crystal; system; method; remark; result
reaction of the F⁻ anion with the silicon nitride model compound Si(NHSiH₃)(NH₂)₂-NH₂ to break the Si–N bond under aqueous conditions; associative pathway, 3 additional explicit waters, etchant concentration 1 mol/L; LC-ωPBE-D3(BJ)/SMD//B3LYP-D4; "this method missed its lab check; ωB97M-V's Si-N barriers are far below those from measured etch rates"; "maximum Gibbs energy rise from the reactants or any minimum to a later transition state at 25 °C 75.7 kJ/mol; log10(k_Eyring/s⁻¹) per bond at 25 °C with 1 mol/L etchant -0.5"
Si–O bond cleavage in Si(OH)₃-OPO(OH)₂ (a cluster model of phosphosilicate glass) by H₃PO₄ in aqueous solution; associative pathway, 3 additional explicit waters, etchant concentration 1 mol/L; PBE0-D3(BJ)/SMD//B3LYP-D4; this method missed its lab check; "maximum Gibbs energy rise from the reactants or any minimum to a later transition state at 25 °C 36.1 kJ/mol; log10(k_Eyring/s⁻¹) per bond at 25 °C with 1 mol/L etchant 6.5"
aqueous cleavage of the B-O bond of B(OH)2-OSi(OH)3 (a cluster model of borosilicate glass) by water (helped by H2PO4⁻); associative pathway, 3 additional explicit waters, etchant concentration 1 mol/L; ωB97M-V/C-PCM//B3LYP-D4; this method missed its lab check; "maximum Gibbs energy rise from the reactants or any minimum to a later transition state at 25 °C 26.2 kJ/mol; log10(k_Eyring/s⁻¹) per bond at 25 °C with 1 mol/L etchant 8.2"
Si–N scission by H₃PO₄(aq) at Si(NH₂)₂-NH in cyclo-Si(NH₂)₂NH(SiH₂NH) (Si3N4 cluster model); associative pathway, 3 additional explicit waters, etchant concentration 1 mol/L; LC-ωPBE-D3(BJ)/SMD//B3LYP-D4; "this method missed its lab check; ωB97M-V's Si-N barriers are far below those from measured etch rates"; "maximum Gibbs energy rise from the reactants or any minimum to a later transition state at 25 °C 14.3 kJ/mol; log10(k_Eyring/s⁻¹) per bond at 25 °C with 1 mol/L etchant 10.3"
aqueous cleavage of the Ge-Ge bond of Ge(GeH3)(OH)2-GeH3 (a cluster model of germanium) by acid hydrolysis with H3O⁺; 1 M etchant, +3 explicit H2O, direct reaction, no adduct formed; r2SCAN-D4/SMD//B3LYP-D4; "this method missed its lab check; probably too high, as the hydronium must stay beside the bond; ωB97M-V's barriers for Ge and SiGe are far above those from measured etch rates"; "maximum Gibbs energy rise from the reactants or any minimum to a later transition state at 25 °C 166.2 kJ/mol; log10(k_Eyring/s⁻¹) per bond at 25 °C with 1 mol/L etchant -16.3"
aqueous cleavage of the Si-Ge bond of Si(OSiH3)3-GeH3 (a cluster model of SiGe under its native oxide) by water; direct mechanism in pure water, no adduct, 3 extra explicit H2O, alternative to the lowest-energy path found; r2SCAN-D4/SMD//B3LYP-D4; "this method missed its lab check; ωB97M-V's barriers for Ge and SiGe are far above those from measured etch rates"; maximum Gibbs energy rise from the reactants or any minimum to a later transition state at 25 °C 91.6 kJ/mol
GeHF₂-SiH₃ + H₂O₂ reaction in water (Ge–Si bond oxidation, cluster model of SiGe); with 3 extra water molecules treated explicitly, 1 mol L⁻¹ etchant, oxidation via a multistep mechanism; PBE0-D3(BJ)/SMD//B3LYP-D4; "this method missed its lab check; ωB97M-V's barriers for Ge and SiGe are far above those from measured etch rates"; "maximum Gibbs energy rise from the reactants or any minimum to a later transition state at 25 °C 80.2 kJ/mol; log10(k_Eyring/s⁻¹) per bond at 25 °C with 1 mol/L etchant -1.3"
Si–O bond-breaking reaction of the SiO₂ model cluster Si(OSiH₃)₂(OH)-OSiH₃ with HF and H₃PO₄ in water; 3 more waters included explicitly, 1 mol dm⁻³ etchant with its components already associated, proceeds associatively; ωB97M-V/SMD//B3LYP-D4; this method missed its lab check; "maximum Gibbs energy rise from the reactants or any minimum to a later transition state at 25 °C 61.4 kJ/mol; log10 of the pseudo-first-order Eyring rate constant per bond in s⁻¹ at 25 °C and 1 mol/L preassociated etchant 2.0"
cleavage of the B–O bond in the borosilicate glass model cluster B(OH)₂-OSi(OH)₃ by aqueous H₃PO₄; associative pathway, 2 additional explicit waters, etchant concentration 1 mol/L; PBE0-D3(BJ)/SMD//B3LYP-D4; this method missed its lab check; "maximum Gibbs energy rise from the reactants or any minimum to a later transition state at 25 °C 52.3 kJ/mol; log10(k_Eyring/s⁻¹) per bond at 25 °C with 1 mol/L etchant 3.6"
Si–Si bond rupture on H₂O attack in aqueous medium (silicon represented by the cluster Si(SiH₃)F₂–SiH₃); 3 additional explicit water molecules, pure water, associative pathway, not the lowest one found; PBE0-D3(BJ)/SMD//B3LYP-D4; this method missed its lab check; maximum Gibbs energy rise from the reactants or any minimum to a later transition state at 25 °C 80.6 kJ/mol
aqueous cleavage of the Si-O bond of SiF3-OSO2OH (a cluster model of SiO2 in sulfuric acid) by F⁻; associative alternative to the lowest reaction path identified, at 1 M etchant with 3 more explicit waters; LC-ωPBE-D3(BJ)/SMD//B3LYP-D4; this method missed its lab check; maximum Gibbs energy rise from the reactants or any minimum to a later transition state at 25 °C 25.7 kJ/mol
the aqueous cleavage of the Ga-As bond of Ga(OH)2(H2O)-AsH2 (a cluster model of GaAs) by water; 3 further explicit waters, in pure water, hydrolysis; ωB97M-V/C-PCM//B3LYP-D4; "this method missed its lab check; rough, as its top isn't a saddle; the metal has fewer neighbors than in many solids, so may react far more easily than its film; the metal may hold too few waters; ωB97M-V's barriers on metals are below measured ones"; "maximum Gibbs energy rise from the reactants or any minimum to a later transition state at 25 °C 103.4 kJ/mol; decadic logarithm of the Eyring–Polanyi rate per bond in s⁻¹ at 25 °C in neat water -5.3"